Calculated properties

Calculations on BeSnAsP(221) surface [No. 9] with r²SCAN+rVV10 yield a surface energy per unit area of 1.1 J/m^2.

With r²SCAN+rVV10, we obtain for Ba3Nb4O12(100) surface [No. 229] a surface energy per unit area of 1.2 J/m^2.

Calculations on Nb5S4(310) surface [No. 87] with r2SCAN yield a workfunction of 3.8 eV.

With r2SCAN, we obtain for Fe6AlGe [No. 166] a max. atomic moment of 2.68 μB, a net magnetization of 1.78 T, an unsigned degree of spin polarisation at E_F of 63 % and an energetic preference for ferromagnetism over the lowest-lying alternative ordering of 28 meV per magnetic atom.

Calculations on Y2MnAl3 [No. 166] with r2SCAN yield a theoretical E_g of 0.0 eV.

With r2SCAN, we obtain for PaVB4 [No. 65] a Wulff shape elongation of 1, a Wulff shape flatness of 1.08, a fraction of the Wulff shape covered by the predominant {hkl} family of 31 %, an average surface energy of the equilibrium crystal shape of 2.79 J/m^2, a ΔE_f (5 nm particle) of -0.561 eV/atom and an equilibrium crystal shape (ECS) sphericity Ψ of 0.95.

Calculations on NbTe3 [P21/m] with rev-vdW-DF2 yield a volume per atom of 27 Å³/atom.

Calculations on Ba2LaPaO6 [Fm-3m] with r2SCAN yield a total magnetic moment per atom of 0.0 μB per atom.